an O vacancy near the interface of amorphous SiO2 on amorphous InGaZnO4 (model 2), 1.3 Å into the amorphous InGaZnO4 from interface 2 | HSE06 (remark: one site in one model; one charge is only metastable; the glass itself may hold the carrier; a lower structure may be missing; this method missed its lab check) | ε(+2/0) − E_VBM, a-InGaZnO4: 2.74 eV
an O vacancy with added S near the interface of amorphous Al2O3 on amorphous InGaZnO4, 6.4 Å into the amorphous InGaZnO4 from interface 1 | HISS (remark: one site in one model; the glass itself may hold the carrier; its depth differs with its charge; the same calculation in HSE06 missed its lab check) | ε(+2/0) − E_VBM, a-InGaZnO4: 2.68 eV